Calculated properties

Ru (Fm-3m), relaxed [100] tensile loading at a fixed hydrostatic pressure of 4 GPa, with the pressurized crystal as the stress and strain reference | RPBE (remark: past the first instability in r2SCAN) | true stress in tension at 22.5% strain 46.7 GPa | true stress in tension at 25% strain 46.5 GPa | true stress in tension at 27.5% strain 46.3 GPa | true stress in tension at 30% strain 45.9 GPa | true stress in tension at 32.5% strain 44.5 GPa